{"formula": "La2PtAl3", "sg": "R-3m", "case": "at 2 GPa", "xc": "HSEsol", "remark": "without LO-TO splitting", "highest phonon wavenumber at q = 0 (without LO–TO splitting) [cm-1]": 330}
{"formula": "RbTaF6", "sg": "Fm-3m", "case": "+2% uniaxial strain along [111]", "xc": "r2SCAN", "remark": "without LO-TO splitting", "highest phonon wavenumber at q = 0 (without LO–TO splitting) [cm-1]": 692}
{"formula": "Zn5S3SeTe", "sg": "R3m, #160", "case": "(10-10)-plane biaxial strain: +1.5%", "xc": "r2SCAN", "remark": "without LO-TO splitting", "highest phonon wavenumber at q = 0 (without LO–TO splitting) [cm-1]": 325}
{"formula": "Ti4Co7Ni", "sg": "P2/m, #10", "xc": "EAM (force field)", "remark": "without LO-TO splitting", "highest phonon wavenumber at q = 0 (without LO–TO splitting) [cm-1]": 412}